Simulation summary

Crystal & Space group & experimental value & Functional & Formation energy from the elements [eV atom⁻¹] \\
\hline
MnO$_2$ & Pbcn, #60 & MnO2 (phase not stated): formation enthalpy -520.3 kJ/mol (298 K) & r2SCAN+U+rVV10 & -1.83 \\
NbRe2B & Pnma & - & r2SCAN meta-GGA & -0.43 \\
Pt3Sn7Bi2 & P3m1 & - & r2SCAN meta-GGA & -0.28 \\
BaMgBO$_3$F & P-6c2, #188 & - & HSE06 hybrid DFT & -3.07 \\
Al$_4$Cu$_8$Ni$_5$Gd$_2$ & C2/m, #12 & - & r2SCAN meta-GGA & -0.32 \\
Cs$_3$BO$_3$ & P6$_3$/m, #176 & - & DFT (PBE) & -1.87 \\
FeCoCsO$_4$ & I-4, #82 & - & r2SCAN meta-GGA & -1.29 \\
PbPd$_4$Mn$_3$ & P4/mmm, #123 & - & r2SCAN meta-GGA & -0.40 \\
Tl2MoSiF6 & Fm-3m & - & r2SCAN+U & -2.23 \\
AlB$_2$O$_4$F & Cm, #8 & - & r2SCAN meta-GGA & -2.85 \\
Gd2Sb & I4/mmm & - & DFT (PBE) & -0.85 \\
Sn$_3$Pt$_2$ & P6$_3$/mmc, #194 & - & r2SCAN meta-GGA & -0.45 \\
KBe(BH4)H2 & P21 & - & DFT (PBE) & -0.23 \\
cubic MoLiCsO$_4$ & - & - & r2SCAN meta-GGA & -2.25 \\
SrUTi2O6 & Pmn21 & - & r2SCAN meta-GGA & -3.35 \\
TaLuSr$_2$O$_6$ & I4/m, #87 & - & r2SCAN meta-GGA & -3.47 \\